Computed values

Crystal & Symmetry & Case & Theory & Remark & Isotropic component of the nickel-61 hyperfine tensor [MHz] \\
\hline
α-Al2O3 & R-3c & Ni on Al's site, charge -1, spin 1, about C3 symmetry, nucleus: Ni with 6 O at 1.98 to 2.07 Å, part of the defect and with the most spin & hybrid DFT (HSE06) & transition-metal guests' couplings missed their lab check; much of the isotropic part may be the PAW potential's error; the orbital term is left out, and may be large & 73.5 \\